## Au6Zn8Sn (R-3, No. 148)
r2SCAN results
DOS at EF: 0.24 per eV per atom

## Ni8InSn2 (Immm, No. 71)
r2SCAN results
DOS at EF: 0.72 per eV per atom

## BaAgSb2 (P4/nmm, No. 129)
r²SCAN+rVV10 results
DOS at EF: 0.77 per eV per atom

## CuAu3ZnGa (P2_1/m, No. 11)
r2SCAN results
DOS at EF: 0.24 per eV per atom

## Zr3Hg (Pm-3n)
r2SCAN results
DOS at EF: 0.73 per eV per atom

## bcc Cu
r2SCAN results
DOS at EF: 0.30 per eV per atom

## Hf2Pd6Au (C2/m, No. 12)
r2SCAN results
DOS at EF: 0.61 per eV per atom

## BaAg2GeAs (I4mm)
r2SCAN results
DOS at EF: 0.24 per eV per atom